{"formula": "fluorine interstitial (F_i) in a-In-Ga-Zn-O with In:Ga:Zn = 2:2:1", "case": "site where it relaxes to a fluoride ion in charge state -1, F coordinated to two In atoms at 2.18 and 2.32 Å, E_F at the CBM, relative to ½F2", "xc": "HSE", "remark": "a learned potential made the glass; not checked against measurements; one site in one model", "formation energy at charge -1 [eV]": -3.31}
{"formula": "cubic Ir (iridium)", "sg": "Fm-3m", "case": "substitutional K atom", "xc": "RPBE on r²SCAN geometries", "remark": "not checked against measurements", "solution energy of K relative to bulk K [eV]": 5.29}
{"formula": "Ge4Se3S", "sg": "P-1", "case": "interstitial Mg, an ordered alloy", "xc": "r²SCAN+rVV10 with HSE06 band edges", "remark": "a further charge may be stable; a lower state may be missing", "highest thermodynamically stable charge state [e]": 2}
{"formula": "a-WO3", "case": "reaction W-O + H2 → W-H + H-O of one molecule with one W-O bond, attack at the W of one WO5 unit, 2.02 Å bond taken as typical, leaving O shared by 2 W with a bridging angle of 170°", "xc": "r²SCAN+rVV10", "remark": "this method missed its lab check on reaction energies; a learned potential made the glass; other bonds change too; its cells are open ones, with large voids; the search is unsure in glasses with a metal; reducing the cations instead may be far more favourable; the attacked bond doesn't fully break", "E(product) − E(empty glass) − E(free molecule) [eV]": 0.56}
{"formula": "oxygen vacancy near the a-SiO2/a-InGaZnO4 interface", "case": "a-InGaZnO4 side of interface 1, d = 6.4 Å", "xc": "HISS", "remark": "one site in one model; one charge is only metastable; the defect moves or rebonds away from this site; a lower structure may be missing; the same calculation in HSE06 missed its lab check", "thermodynamic transition level ε(+2/+1) relative to the valence band maximum of amorphous InGaZnO4 [eV]": 4.89}
{"formula": "reaction Ru(chd)(CO)3* → Ru(cyclo[CH2CHCHCHCHCH])(CO)3* + H* on Ru(10-15) precovered with 11.8 H per nm²", "case": "1.69 nm² cell, chd: 1,3-cyclohexadiene", "xc": "rev-vdW-DF2", "remark": "this method missed its lab check on clean surfaces' barriers", "transition-state energy referenced to the vapor-phase reactant [eV]": -1.74}
{"formula": "(CH3)3CNH2 adsorbed on Rh(111) precovered with hexafluoroacetylacetonate at 1.3 per nm²", "case": "1.57 nm² cell, hfac: hexafluoroacetylacetonate", "xc": "optB88-vdW//rev-vdW-DF2", "remark": "the same calculation in rev-vdW-DF2 missed its lab check on clean surfaces", "ΔE_ads (negative for stable adsorption) [eV]": -2.00}
{"formula": "cubic diindium trioxide", "case": "interstitial Ni, q = +4, defect density 1×10²⁰ cm⁻³, without phonon-carrier scattering", "xc": "HSE06 (partly with r²SCAN force constants) + T-matrix and Boltzmann transport", "remark": "the same calculation in r2SCAN missed its lab check on dopants that give free carriers; the defect's scattering is probably a little low", "mean defect scattering rate of 0.5 THz phonons [ns⁻¹]": 0.50, "mean defect scattering rate of 1 THz phonons [ns⁻¹]": 8.0, "mean defect scattering rate of 1.5 THz phonons [ns⁻¹]": 42, "mean defect scattering rate of 2 THz phonons [ns⁻¹]": 180, "mean defect scattering rate of 3 THz phonons [ns⁻¹]": 190, "mean defect scattering rate of 4 THz phonons [ns⁻¹]": 200}
{"formula": "interstitial La in amorphous Ta3N5", "case": "charge q = +3, average of all cells", "xc": "DD-PBE0 on r²SCAN geometries", "remark": "not checked against measurements; a learned potential made the glass; a lower path may be missing", "diffusion barrier for 10 Å of travel starting at the global-minimum site [eV]": 6.36}
{"formula": "additional O atom in a-Ru50Ti50", "case": "not ZPE-corrected, mean across cells", "xc": "RPBE on rescaled r²SCAN geometries", "remark": "not checked against measurements; for H in metallic glasses such barriers are mostly above the measured ones; a learned potential made the glass", "activation energy Q_p for permeation from gaseous triplet O2 on a per-atom basis [eV]": -1.99, "diffusion energy barrier [eV]": 1.70}
{"formula": "ZnO (zinc monoxide)", "case": "Cu–vacancy defect pair (Cu_Zn–V_O), charge 0, spin 1/2, about Cs symmetry, nucleus: Zn with 4 O at 1.96 to 2.00 Å, 3.19 Å from the atom with the most spin", "xc": "HSE", "remark": "this charge is never the stable one; the isotropic part lacks core polarization", "a_iso(⁶⁷Zn) [MHz]": -1.42, "axial hyperfine parameter b(⁶⁷Zn) (where A∥ = a + 2b) [MHz]": -0.38}
{"formula": "monoclinic zirconium(IV) oxide", "case": "Ge–Si defect pair (Ge_Zr–Si_Zr), charge +1, spin 1/2, about C1 symmetry, nucleus: Zr with 7 O at 2.04 to 2.29 Å, 2.19 Å from the atom with the most spin", "xc": "DD-PBE0 on HSE06 geometries", "remark": "the isotropic part lacks core polarization", "b(⁹¹Zr) (axial hf coupling, A∥ = a + 2b) [MHz]": -0.96}